- Ba2H3Cl (#164): r2SCAN electron effective mass m_n* (density of states) 1.4 mₑ, effective density of states in the conduction band at 300 K 4.1e+19 cm⁻³, CB1–CB2 separation 1.07 eV, hole effective mass 0.49 mₑ, hole density-of-states effective mass 1.1 mₑ, effective DOS N_v (T = 300 K) 2.7e+19 cm⁻³
- Cd2ZrSnO6 (#146): r2SCAN electron effective mass m_n* (density of states) 0.32 mₑ, effective density of states in the conduction band at 300 K 4.6e+18 cm⁻³, CB1–CB2 separation 2.39 eV, hole effective mass 2.7 mₑ, hole density-of-states effective mass 4.7 mₑ, effective DOS N_v (T = 300 K) 2.5e+20 cm⁻³
- Ba2SrAs2 (P-3m1): r2SCAN+rVV10 electron effective mass m_n* (density of states) 0.65 mₑ, effective density of states in the conduction band at 300 K 1.3e+19 cm⁻³, CB1–CB2 separation 1.43 eV, hole effective mass 0.56 mₑ, hole density-of-states effective mass 0.91 mₑ, effective DOS N_v (T = 300 K) 2.2e+19 cm⁻³
- orthorhombic LaScO3 (#62): r2SCAN electron effective mass m_n* (density of states) 1.4 mₑ, effective density of states in the conduction band at 300 K 4.3e+19 cm⁻³, CB1–CB2 separation 0.25 eV, hole effective mass 2.5 mₑ, hole density-of-states effective mass 4.5 mₑ, effective DOS N_v (T = 300 K) 2.4e+20 cm⁻³